| Formula | Space group | Case | Method | Remark | Result |
|---|---|---|---|---|---|
| unsupported (111) nanosheet comprising 5 cationic layers of m-HfO₂ (P21/c) | - | 3 H₂O(ads) per side per cell, cell area 49 Å² | r2SCAN+rVV10 | not checked against measurements | average bond length in cation layer 1 from the surface (averaged over both surfaces) 2.124 Å; average bond length in cation layer 2 from the surface (averaged over both surfaces) 2.122 Å; average bond length in cation layer 3 from the surface (averaged over both surfaces) 2.123 Å |
| β-Si3N4 | P63/m | P on Si's site | HSE06 | this method missed its lab check | maximum stable charge state 1 e; lowest stable charge state -3 e |
| clean TiN(100) surface | - | reaction [C4H9S]* + Zr(NMe2)4 → NMe2* + [C4H9S]Zr(NMe2)3 (Zr(NMe2)4 = tetrakis(dimethylamido)zirconium) at a full inhibitor layer of butanethiol (bound by BuSH → C4H9S* + ½ H2; 5.6 per nm²), lateral cell area: 1.78 nm² | optB88-vdW//r2SCAN+rVV10 | not checked against measurements; from a constrained structure, not a true saddle; the reference layer relaxed to a lower form | TS energy relative to separated reactants 5.81 eV; energy barrier with respect to the adsorbed state 6.56 eV |
| amorphous In-Ga-Zn oxide (In:Ga:Zn = 1:3:2) | - | O atom (neighbours Ga at 1.92 Å (which has 4 O), Zn at 2.00 Å (4 O), In at 2.17 Å (4 O), Zn at 2.19 Å (4 O); 3.05 Å from the defect) at an O vacancy (charge +1; the missing O was bonded to 2 In and 1 Ga; nearest metals In at 1.6 Å, In at 2.3 Å, Ga at 2.8 Å, Zn at 3.3 Å and Ga at 3.4 Å) | HSE06 on r2SCAN geometries | not checked against measurements; a learned potential made the glass; this form is never the stable one in HSE06 | contact hyperfine parameter for O-17 -39.6 MHz; smallest-magnitude principal component of the oxygen-17 hyperfine interaction -32.8 MHz; ¹⁷O HFC tensor principal value of intermediate magnitude -33.0 MHz; principal ¹⁷O HFCC (largest in magnitude) -52.8 MHz |
| electron-attachment-induced NH₂ loss from gas-phase ZrCl(NH₂)₂ giving ZrCl(NH₂)⁻ | - | - | B2GP-PLYP-D3(BJ)//ωB97X-D3(BJ) | not checked against measurements | minimum energy thermochemically required for the reaction at 0 K 3.62 eV |
| non-crystalline InGaZnO₄ | - | O atom (bonded to 3 In and 1 Zn; 2.59 Å from the defect) at an O vacancy holding one H (charge -1; as H on metal; the missing O was bonded to 2 In and 2 Zn; nearest metals Zn at 1.6 Å, Zn at 2.2 Å, In at 2.3 Å, In at 2.6 Å and Zn at 3.1 Å) | r²SCAN | such values missed their lab check; a learned potential made the glass; it may ionize in a larger cell; metals trap two of the electrons, and in HSE06 such forms are almost never as stable as charge +1; includes a lasting rearrangement of the glass; the sign means little, as η is near 1 | C_Q (e²qQ/h) of ¹⁷O 3.06 MHz; ηQ 0.95 |
| rearranged form of bare C54-TiSi2(001), after adsorbing 3.8 H per nm² | - | reaction 1/2 H2(g) → H(surface), lateral cell area of 1.57 nm² | RPBE//r2SCAN+rVV10 | not checked against measurements | coverage-averaged reaction energy, 0 → this coverage -0.01 eV; mean ΔE_rxn from 0.6 nm⁻² up to this coverage 0.02 eV |
| second intermediate in the aqueous cleavage of the Ge-Ge bond of GeH(OH)2-GeH3 (a cluster model of germanium) by F⁻ | - | 3 further explicit waters, etchant at 1 mol/L, associative path; at this point: with the bond broken and a new group on the center | B3LYP-D4/C-PCM | - | r(Ge–Ge_leaving) 4.331 Å; Ge-F bond length (entering group) 1.796 Å; angle θ between the newly formed bond and the bond to the leaving group (LG) 123 deg |